Calculated properties

* adsorbed Zr atom on Si/Zr-terminated Zr2Si(211) (CuAl2 type), bulk-truncated surface, most stable termination: RPBE (remark: not checked against measurements; uses lower magnetic states in which it wasn't relaxed; this ideal face wouldn't be stable in equilibrium) effective formation energy, measured from the perfectly stoichiometric bulk crystal at 300 °C 0.96 eV
* Os (osmium) (No. 194), freestanding 1.1-nm-thick (11-20)-oriented thin film, d = 8 ML, current parallel to [0001], T = 300 K: r2SCAN (remark: not checked against measurements; the relaxation wasn't fully converged; magnetic here, unlike the bulk, perhaps spuriously; functionals differ widely on its moments) ballistic conductance per unit width at E − EF = -0.2 eV 14.5 G₀/nm, ballistic conductance per unit width at E − EF = -0.1 eV 14.3 G₀/nm, ballistic conductance per unit width at E − EF = +0.1 eV 12.7 G₀/nm, ballistic conductance per unit width at E − EF = +0.2 eV 12.8 G₀/nm
* Ru_W–V_Se complex in free-standing monolayer 2H-WSe2: dielectric-dependent range-separated hybrid r²SCAN (remark: such values missed their lab check) transition level ε(+1/0) measured from the VBM 0.49 eV, transition level ε(+1/0) measured down from the CBM 2.09 eV, vacuum-aligned ε(+1/0) -5.28 eV, transition level ε(0/-1) measured from the VBM 1.95 eV, transition level ε(0/-1) measured down from the CBM 0.63 eV, vacuum-aligned ε(0/-1) -3.82 eV
* gas-phase dissociation NEtMe⁻ → CH3CH2NCH2 + H⁻, parent molecule: ethylmethylaminyl radical: ωB97M-V//ωB97X-D3(BJ) (remark: not checked against measurements) ΔE_diss(0 K) 1.28 eV
* OH-terminated amorphous SiO2 (4.1 OH nm⁻²), reaction O-H* + Hf(MeCp)2Me(OMe) → O-Hf(MeCp)2Me* + MeOH (Hf(MeCp)2Me(OMe) = methoxo(methyl)bis(methylcyclopentadienyl)hafnium), in-plane cell area 1.45 nm²: HSE06-D3(BJ)//r²SCAN+rVV10 (remark: r2SCAN+rVV10 missed its lab check on barriers; one patch of a glass that a learned potential made; the reference surface relaxed to a lower form; the slab has a lower form) activation energy from the adsorbed state 0.76 eV, ΔE‡ relative to the separated reactants -0.94 eV
* F occupying the oxygen site in amorphous 1:4:1 In-Ga-Zn oxide, in place of an O atom that had two Ga neighbors at 1.82 and 1.83 Å and one Zn neighbor at 2.02 Å: HSE06 (remark: a learned potential made the glass; not checked against measurements; one site in one model) ΔE_rxn of O vacancy filling (½F2 reference, charge 0 → +1, EF = EC, negative when favored) -3.59 eV, ΔE_rxn of O vacancy filling (½F2 reference, charge +2 → +1, EF = EC, negative when favored) -5.17 eV
* asymmetric Σ3 [1-10] tilt boundary with (55-1) and (117) boundary planes in RhAl with the CsCl structure: r2SCAN (remark: not checked against measurements) work of separation 3.42 J/m^2
* substrate-free Hf0.5Zr0.5O2 film 12 cation layers thick, cut parallel to the (100) plane of the tetragonal P42/nmc crystal, orientation given in the axes of a 3.6 × 3.6 × 5.2 Å cell, Hf planes alternating with Zr planes, both faces clean: r²SCAN+rVV10 (remark: not checked against measurements; it may have no barrier to the lower form; only metastable) mean cation q_Bader (cation layer 1 from the higher-E_vac face) 2.61 e, mean cation q_Bader (cation layer 2 from the higher-E_vac face) 2.65 e, mean cation q_Bader (cation layer 3 from the higher-E_vac face) 2.68 e, mean cation q_Bader (cation layer 4 from the higher-E_vac face) 2.68 e, mean cation q_Bader (cation layer 5 from the higher-E_vac face) 2.68 e, mean cation q_Bader (cation layer 6 from the higher-E_vac face) 2.68 e
* Si(111) with one H on every top Si atom after H→Cl exchange of 5.2 per nm², reaction H(surface) + HCl(g) → Cl(surface) + H2(g), 1.15 nm² slab cell: r²SCAN+rVV10 (remark: this method missed its lab check on metals) mean energy change of the reaction on going from zero to this coverage -0.84 eV, incremental reaction energy, averaged from 2.6 per nm² up to this coverage -0.81 eV
* Zr-alloyed anatase TiO2 with 1 Zr on the Ti sublattice per 8 formula units, coherently strained (101) film, biaxial ε∥ = 0%, P-42m symmetry: DD-PBE0 on r²SCAN+rVV10 geometries (remark: not checked against measurements) calculated Eg 3.6 eV
* GaSb (gallium antimonide) (No. 216), glide on (111) with slip vector 1/6[11-2], glide-set slip: r2SCAN modulus of the Burgers vector for this slip 2.504 Å
* an isolated pair of neutral F and Tc atoms, lowest electronic state found, classical scattering by the repulsive part of the potential, by centre-of-mass energy: scalar-relativistic CCSD(T) (remark: not checked against measurements) diffusion cross section at 100 eV 2.66 Å², diffusion cross section at 300 eV 1.63 Å², diffusion cross section at 1000 eV 0.855 Å²